| compound | symmetry | case | theory | remark | EA [eV] |
|---|---|---|---|---|---|
| HgPH3 | P2_1/m | nanosheet, number of layers: 2 | vdW-DF-cx | - | 3.0 |
| LiH2N | C2/c | nanosheet, 1 monolayer | rVV10 | - | 1.8 |
| Cu2GeSe2Te(100) | Imm2 | 8.1 Å thick | DFT-r2SCAN | - | 5.0 |
| ZnWO4 | - | (001) thin film, film thickness ca. 8 Å, Miller indices {101} referred to the underlying tetragonal lattice | DFT-r2SCAN | - | 5.0 |
| InGaAs2(010) | Pmc2_1 | 14.4 Å thick | r2SCAN+D3(BJ) | - | 4.1 |
| HfPt2S3Se3 | Cm | sheet, 1 layer | vdW-DF-C09 | doubtful | 5.0 |
| TiSiO4 | P21/c | (001) surface, 9.5 Å film | LDA+U | - | 4.3 |
| Ca2VO4 | Pbam | (010) surface, 4.6 Å film | r2SCAN+D3(BJ)-ATM | - | 1.5 |